Crystal	Symmetry	System	Method	Adsorption energy of CO predicted by a machine-learned interatomic potential on its own optimized structure, with no DFT optimization [eV]
barium nickel silicide BaNi₂Si₂	#63	(001) facet	learned potential, on a structure that it relaxed and DFT didn't	-0.49